{"compound": "decomposition of adsorbed Al(CH2CHCH2)(C2H5)2 to adsorbed Al(CH2CHCH2)(C2H5) and adsorbed C2H5 on Al/Co-terminated CoAl(110)", "method": "rev-vdW-DF2", "remark": "close to its periodic image, so may depend on the cell's size; the barrier may be far too high, as the path may not begin at the reactant's lowest pose; the path may not begin at the reactant's pose", "length of the breaking Al-C bond in the transition state [angstrom]": 2.44, "abs(ν_imag) at the TS, rigid slab [1/cm]": 60, "net Bader charge on the adsorbate in the activated complex [e]": -0.47, "ZPVE correction to the forward barrier height [eV]": -0.04}
{"compound": "elementary step Al(C2H5)3F* + TaF4* → Al(C2H5)2F* + Ta(C2H5)F4* on Al-terminated Al3Ta(110)", "method": "rev-vdW-DF2", "remark": "the saddle is only one stage's, and another may be higher; DFT didn't follow the whole path", "length of the breaking Al-C bond in the transition state [angstrom]": 3.52, "C···Ta distance in the TS geometry (bond making) [angstrom]": 2.23, "abs(ν_imag) at the TS, rigid slab [1/cm]": 57, "net Bader charge on the adsorbate in the activated complex [e]": -2.26, "ZPVE correction to the forward barrier height [eV]": 0.06}
{"compound": "surface reaction Al(CH3)2Cl2(ads) + RhCl2(ads) → Al(CH3)Cl2(ads) + Rh(CH3)Cl2(ads) on Al/Rh-terminated RhAl(110)", "method": "rev-vdW-DF2", "remark": "a lower path, on which other bonds change too, may exist", "length of the breaking Al-C bond in the transition state [angstrom]": 2.99, "C···Rh distance in the TS geometry (bond making) [angstrom]": 2.07, "abs(ν_imag) at the TS, rigid slab [1/cm]": 47, "net Bader charge on the adsorbate in the activated complex [e]": -1.49, "ZPVE correction to the forward barrier height [eV]": 0.00}
{"compound": "the reaction Al(iPr-amd)(CH3)* → Al(iPr-amd)* + CH3* on Al-terminated θ-CuAl2(001)", "system": "iPr-amd: N,N'-diisopropylacetamidinate", "method": "rev-vdW-DF2", "length of the breaking Al-C bond in the transition state [angstrom]": 2.67, "abs(ν_imag) at the TS, rigid slab [1/cm]": 67, "net Bader charge on the adsorbate in the activated complex [e]": -0.01, "ZPVE correction to the forward barrier height [eV]": 0.01}
{"compound": "reaction Al(CH3CH(CH2)CH3)(Cp)* → Al(Cp)* + CH3CH(CH2)CH3* on Al-terminated RuAl(100)", "method": "rev-vdW-DF2", "remark": "the saddle has no imaginary mode on a rigid slab", "length of the breaking Al-C bond in the transition state [angstrom]": 2.91, "net Bader charge on the adsorbate in the activated complex [e]": 0.00, "ZPVE correction to the forward barrier height [eV]": 0.04}
{"compound": "Al(C2H5)Br* → AlBr* + C2H5* on Al-terminated γ-TiAl(110)", "method": "rev-vdW-DF2", "length of the breaking Al-C bond in the transition state [angstrom]": 2.61, "abs(ν_imag) at the TS, rigid slab [1/cm]": 54, "net Bader charge on the adsorbate in the activated complex [e]": -0.97, "ZPVE correction to the forward barrier height [eV]": -0.02}
{"compound": "reaction AlCpI2* → AlI2* + (Cp)* on Al/Sc-terminated Al3Sc(111)", "method": "rev-vdW-DF2", "length of the breaking Al-C bond in the transition state [angstrom]": 2.20, "abs(ν_imag) at the TS, rigid slab [1/cm]": 35, "net Bader charge on the adsorbate in the activated complex [e]": -0.86, "ZPVE correction to the forward barrier height [eV]": -0.01}
{"compound": "the reaction Al(C2H5)3* → Al(C2H5)2* + C2H5* on Al/Ni-terminated NiAl(110) precovered with 3.2 C2H5 per nm²", "system": "0.94 nm² cell", "method": "rev-vdW-DF2", "remark": "the saddle has no imaginary mode on a rigid slab", "length of the breaking Al-C bond in the transition state [angstrom]": 2.95, "net Bader charge on the adsorbate in the activated complex [e]": 0.13, "ZPVE correction to the forward barrier height [eV]": -0.01}
{"compound": "reaction AlCpI* → AlI* + (Cp)* on Al/Ir-terminated IrAl(110)", "method": "rev-vdW-DF2", "remark": "DFT didn't follow the whole path", "length of the breaking Al-C bond in the transition state [angstrom]": 3.27, "abs(ν_imag) at the TS, rigid slab [1/cm]": 165, "net Bader charge on the adsorbate in the activated complex [e]": 0.58, "ZPVE correction to the forward barrier height [eV]": -0.05}
{"compound": "AlH(CH3)Cl(ads) → AlHCl(ads) + CH3(ads) on Al3Ti(110) with Al termination", "method": "rev-vdW-DF2", "remark": "the saddle is mainly another motion than the bond's breaking", "length of the breaking Al-C bond in the transition state [angstrom]": 2.02, "abs(ν_imag) at the TS, rigid slab [1/cm]": 51, "net Bader charge on the adsorbate in the activated complex [e]": -0.72, "ZPVE correction to the forward barrier height [eV]": -0.03}
{"compound": "reaction Al(Me-amd)(CH3)2* → Al(Me-amd)(CH3)* + CH3* on Cu(111)", "system": "Me-amd: N,N'-dimethylacetamidinate", "method": "rev-vdW-DF2", "length of the breaking Al-C bond in the transition state [angstrom]": 2.26, "abs(ν_imag) at the TS, rigid slab [1/cm]": 90, "net Bader charge on the adsorbate in the activated complex [e]": 0.19, "ZPVE correction to the forward barrier height [eV]": -0.04}
{"compound": "the reaction Al(CH3)3* → Al(CH3)2* + CH3* on Mo(110) precovered with 7.1 CH3 per nm²", "system": "1.12 nm² cell", "method": "rev-vdW-DF2", "remark": "the layer rearranges into a higher form than its reference, and a lower one may exist; getting through the layer probably has a higher barrier", "length of the breaking Al-C bond in the transition state [angstrom]": 3.18, "abs(ν_imag) at the TS, rigid slab [1/cm]": 238, "net Bader charge on the adsorbate in the activated complex [e]": -0.32, "ZPVE correction to the forward barrier height [eV]": 0.03}